Simulation summary

compound, symmetry, method, theoretical VBM–CBM gap [eV], observed
ZrO2, Pca21, r2SCAN meta-GGA, 4.40, ZrO2 (phase not stated): band gap 5.8 eV (gate oxide)